1. UO2(O2)·4H2O in C2/c: r²SCAN+rVV10 vibrational free energy F_vib at T = 50 K 184 meV per atom, vibrational free energy F_vib at T = 100 K 182 meV per atom, vibrational free energy F_vib at T = 200 K 175 meV per atom, vibrational free energy F_vib at T = 298 K 163 meV per atom, vibrational free energy F_vib at T = 600 K 101 meV per atom, vibrational free energy F_vib at T = 1000 K -24 meV per atom
2. monoclinic NbCl4 in C2/m, T = 600 K: r²SCAN+rVV10 phononic part of the thermal conductivity 1.3 W/(m·K), isotopically pure κ_ph 1.3 W/(m·K), phonon thermal conductivity for a grain size of 100 nm 1.1 W/(m·K), lattice heat diffusivity 0.77 mm²/s, constant-volume volumetric heat capacity ρc_v 1.66 MJ/(m³ K), anharmonic phonon linewidth as a percentage of phonon frequency (weighted by heat capacity) 6.0
3. trigonal Nb10Ga6C in P-31m: DFT (r2SCAN) one-dimensional rms displacement of Nb atoms at 0 K 0.034 Å, one-dimensional rms displacement of Ga atoms at 0 K 0.038 Å, one-dimensional rms displacement of C atoms at 0 K 0.055 Å
4. ZrAsO4 in Cm: DFT (r2SCAN) V/N 14.9 Å^3/atom
5. beta-LaSc3(BO3)4 in R32: DFT (r2SCAN) vibrational free energy F_vib at T = 50 K 97 meV per atom, vibrational free energy F_vib at T = 100 K 95 meV per atom, vibrational free energy F_vib at T = 200 K 88 meV per atom, vibrational free energy F_vib at T = 298 K 75 meV per atom, vibrational free energy F_vib at T = 600 K 5 meV per atom, vibrational free energy F_vib at T = 1000 K -139 meV per atom
6. Ca3Ni2O7 in Cmc21: r²SCAN+U calcium phonon band centre 216 1/cm, nickel phonon band centre 302 1/cm, oxygen phonon band centre 381 1/cm
7. monoclinic CuTeSeCl in P21/c: r²SCAN+rVV10 constant-volume specific heat capacity at 298 K 0.313 J/(g K)
8. tetragonal Hg2SnSiAs4 in I-4, T = 600 K: r²SCAN+rVV10 phonon frequency below which 50% of the heat is carried for a grain size of 100 nm 40 1/cm, phonon frequency below which 90% of the heat is carried for a grain size of 100 nm 96 1/cm
9. CaAuP in P63/mmc: r²SCAN with spin–orbit coupling (remark: The undoped crystal's own electrons and holes change the coefficient by 10 μV/K or more up to 10²⁰ per cm³ at 300 K, up to 10²⁰ at 600 K and up to 10²⁰ at 900 K, and the second set's often at heavier doping and lower temperature too. Those values, of which some even have their sign reversed, hang on the overlap, and on giving electrons and holes the same relaxation time. r2SCAN can close a real gap) intrinsic Seebeck coefficient at 300 K -3 μV K⁻¹, intrinsic Seebeck coefficient at 600 K -27 μV K⁻¹, intrinsic Seebeck coefficient at 900 K -35 μV K⁻¹
10. orthorhombic SrTeS3 in Pna21, T = 300 K: r²SCAN+rVV10 phonon frequency at which cumulative κ_lat reaches 50% of the total 31 1/cm, phonon frequency at which cumulative κ_lat reaches 90% of the total 196 1/cm
11. orthorhombic UTiNb2O10 in Fddd: DFT (r2SCAN) one-dimensional rms displacement of U atoms at 298 K 0.085 Å, one-dimensional rms displacement of Ti atoms at 298 K 0.079 Å, one-dimensional rms displacement of Nb atoms at 298 K 0.071 Å, one-dimensional rms displacement of O atoms at 298 K 0.108 Å
12. CuIn2PS2 in I-4m2: r²SCAN with spin–orbit coupling (remark: The undoped crystal's own electrons and holes change the coefficient by 10 μV/K or more up to 10¹⁸ per cm³ at 300 K, up to 10¹⁹ at 600 K and up to 10²⁰ at 900 K, and the second set's often at heavier doping and lower temperature too. Those values, of which some even have their sign reversed, hang on the gap, and on giving electrons and holes the same relaxation time. r2SCAN usually makes a gap too narrow. HSE06 gives these bands a gap of 0.97 eV) carrier concentration n = p in the undoped material at 300 K 7.4e+16 cm⁻³, carrier concentration n = p in the undoped material at 600 K 2e+18 cm⁻³, carrier concentration n = p in the undoped material at 900 K 8.6e+18 cm⁻³